formula	symmetry	functional	result
Sc3CoAl3Sn2	P-62m	r2SCAN	interband part of Im ε(ω) at a photon energy of 3 eV 20; interband part of Im ε(ω) at a photon energy of 5 eV 9.8
InScLa2	I4/mmm	r2SCAN	mean Bader charge on lanthanum atoms 0.59 e; mean Bader charge on scandium atoms 0.60 e; mean Bader charge on indium atoms -1.78 e
Co3O2F4	P2_1/c	r2SCAN+U	largest magnetic moment from the spin density integrated over an atomic sphere 2.80 μB; mean spin-splitting energy over the uppermost 1 eV of the occupied bands 0.036 eV; average spin splitting in the lowest 1 eV of unoccupied states 0.024 eV; min E(other magnetic orders) − min E(altermagnetic orders) 12 meV per magnetic atom
FePaGe2O8	I-4m2	r2SCAN+U	mean Bader charge on iron atoms 2.04 e; mean Bader charge on protactinium atoms 3.12 e; mean Bader charge on germanium atoms 2.46 e; mean Bader charge on oxygen atoms -1.26 e
SnCrSeF2	P4/mmm	r2SCAN	width of the hyperbolic frequency range 0.00 eV; average imaginary part of the interband relative permittivity (800–2500 nm) 12
InLa4Ge3	Pmm2	r2SCAN	Fermi-level density of states 0.57 per eV per atom
Sn4PdIr3Ca2	P-4m2	r2SCAN	Re(ε) at 633 nm -7.6; imaginary permittivity ε″ at 633 nm 10
YSr2AsO6	Fm-3m	r2SCAN	ΔH_f -2.84 eV per atom
Ba2MgP2O8	P2_1/c	r2SCAN	ΔH_f -3.06 eV per atom
Fe3Ca2B5	C2	r2SCAN	magnetization M 0.00 Bohr magnetons per atom
WMoS4	P-3m1	r2SCAN+rVV10 shifted to the HSE06 gap	refractive index in the long-wavelength limit 3.39; high-frequency dielectric constant 11.5; refractive index n (λ = 589 nm) 4.21; birefringence Δn at long wavelengths 0.756; birefringence Δn at 589 nm 1.606; lowest photon energy with direct absorption coefficient α_dir ≥ 1 μm⁻¹ 2.10 eV
Ba2MnF6	P-3m1	r2SCAN+U	electron effective mass m* 0.55 m_0